First-principles data

According to rVV10, V2Se (P4/nmm) (on the lattice of V2Te) (remark: without LO-TO splitting) has a highest zone-center phonon of 309 cm⁻¹.

At the DFT-PBEsol level, SrMgAgBi (#216) (remark: without LO-TO splitting) shows a highest zone-center phonon of 142 cm⁻¹.

According to rVV10, Ag2Ga2STe3 (#156) (on the lattice of In2Ga2STe3) (remark: without LO-TO splitting) has a highest zone-center phonon of 252 cm⁻¹.

According to DFT-PBEsol, PbSnSe2 (P4/mmm) (+1.6% biaxial strain in the (001) plane) (remark: without LO-TO splitting) has a highest zone-center phonon of 103 cm⁻¹.

At the DFT-HSE06 level, Sr4As (#221) (remark: without LO-TO splitting) shows a highest zone-center phonon of 152 cm⁻¹.

According to DFT-r2SCAN, MgLaNO (#26) (remark: without LO-TO splitting) has a highest zone-center phonon of 533 cm⁻¹.

At the DFT-HSE06 level, Nb7Mo (P4/mmm) (remark: without LO-TO splitting) shows a highest zone-center phonon of 226 cm⁻¹.

According to DFT-PBEsol, CsYSnCl6 (#149) (-2.25% biaxial strain in the (0001) plane, other dimensions held) (remark: without LO-TO splitting) has a highest zone-center phonon of 259 cm⁻¹.

At the optB88-vdW level, PNO2Br6 (C2/m) (remark: without LO-TO splitting) shows a highest zone-center phonon of 2114 cm⁻¹.

At the DFT-PBEsol level, Cs2SeI4 (#139) (remark: without LO-TO splitting) shows a highest zone-center phonon of 152 cm⁻¹.

According to N12, FePdPt2 (#123) (+1.5% uniaxial strain along [110]) (remark: without LO-TO splitting) has a highest zone-center phonon of 213 cm⁻¹.

According to PET-OMat-S (machine-learned potential), ZrIrZnIn (F-43m) (+2% uniaxial strain along [110]) (remark: without LO-TO splitting) has a highest zone-center phonon of 192 cm⁻¹.